With r2SCAN+rVV10, we obtain for rhombohedral Ga4InP4As in R3m a mean electron effective mass of 0.15 electron masses.
Calculations on W_Nb in monoclinic VNbSb4 in Cm (on 1 of 6 sublattice sites) with AM05 (remark: doubtful: it includes the strain energy of another functional's geometry) yield a substitution energy of 1.43 eV.